Calculations on SiSn (space group Imm2) with DFT (LDA) (remark: doubtful: it includes the strain energy of another functional's geometry) yield an E_form of 0.16 eV atom⁻¹.
With DFT-PBEsol, we obtain for a 2D sheet of ordered Mo₀.₅W₀.₅S₂ (remark: doubtful: the cell and its end members may not have kept one structure) an alloy formation energy referenced to the corresponding MoS₂ and WS₂ sheets of -2.124 meV atom⁻¹.
With PBE+D3, we obtain for In_{Zn} (next to 4 S) in CdZnSSe (space group P3m1) (doped with 12.5% indium) (remark: doubtful: the moment doesn't fit the electron count, so bands are partly filled on this k-mesh) a total spin moment per cell of 0.634 Bohr magnetons and a largest local spin magnetic moment μ_spin of 0.106 Bohr magnetons.
With DFT-PBEsol, we obtain for Ni₈Ag₂Cu₂SnSb₃ (space group I4/mmm) an average volume per atom of 13.5 Å^3/atom.
Calculations on In₆PN₅(101̄0) (space group P31m) (film thickness 5.5 Å) with DFT-PBEsol yield a VBM depth below vacuum of 5.16 eV.
With DFT-PBE, we obtain for TiTa(010) (space group Cmmm) (film thickness 4.6 Å) a work function Φ of 4.42 eV.
With DFT-PBEsol, we obtain for beta-FeP₄(001) (film thickness 8.2 Å) (remark: doubtful) a work function Φ of 5.19 eV.
With DFT-HSE06, we obtain for a 2D sheet of Ge₄H (Cl substituted for the outermost H atoms) an electron affinity (EA) of 5.56 eV.
With DFT-PBE, we obtain for Al_{Zn} in B2 LaZn (1/16 substitution) a D(E) averaged from about 0.4 eV below to about 0.4 eV above EF of 0.978 states/eV per atom.
With DFT-PBEsol, we obtain for P substituting for Se in Tl3VSe4 (space group I-43m) (6.25% P) a computed width of the largest electronic gap close to EF of 1.153 eV and a computed gap between the highest occupied and lowest unoccupied levels of 0.000 eV.
Experiment gives PbS (Fm-3m) an ionisation energy of 5 eV (photoemission threshold). With DFT-HSE06, we obtain for the (001) surface of galena (PbS) (space group Fm-3m) (9.0 Å film) a VBM depth below vacuum of 4.88 eV.
Calculations on TaNbTiVO8 (space group Cm) with DFT-r2SCAN yield a D(E) averaged from about 0.4 eV below to about 0.4 eV above EF of 0.279 states/eV per atom, a spin polarization ratio near the Fermi energy of 56.27 % and a largest local spin magnetic moment μ_spin of 1.463 Bohr magnetons.